Computed values

r2SCAN meta-GGA run on thortveitite-type Mg2P2O7 finished: magnetic moment per atom = 0.00 μB/atom
DFT (PBEsol) run on orthorhombic W4TcP5 [Amm2, orthorhombic] finished: calculated band gap = 0.00 eV
VASP (PBEsol with hybrid band edges) run on SnS with dopant densities of 10^20.1 cm⁻³ for Na and 10^19.8 cm⁻³ for Sb after growth at 375 °C with anion share 1 (remark: in holes, at the solubility limit) finished: log10 of the maximum achievable doping in cm⁻³ = 19.83
VASP (PBE, half hole) run on +0.5%-strained HS–Si(O)–O–Si–NH2 dimer surface finished: 2p core-level shift (CLS) of the right-hand silicon atom = 1.26 eV